- Ag5Sn3 (Cmcm), (111) surface plane: r2SCAN meta-GGA surface energy 0.5 J/m²
- LaAgIn5 (P4/mmm), (112) surface plane: r²SCAN+rVV10 surface energy 0.8 J/m²
- Cd4BeTe5 (I-4), (132) surface: r2SCAN meta-GGA surface energy 0.3 J/m²
- Sr3Ga3N5 (C2/c), (101) surface plane: r2SCAN meta-GGA surface energy 1.0 J/m²
- SnGe4Te4Se (R3m), (10-14) surface plane: r²SCAN+rVV10 surface energy 0.5 J/m²
- Al9Si2O16(BO3) (Cm), (001) surface: r2SCAN meta-GGA (remark: may be polar) surface energy 1.2 J/m²
- Ag3Pb2Cl7 (Cm), (31-1) surface plane: r²SCAN+rVV10 surface energy 0.3 J/m²
- Ta2Ru (I4/mmm), (105) surface plane: r2SCAN meta-GGA surface energy 2.7 J/m²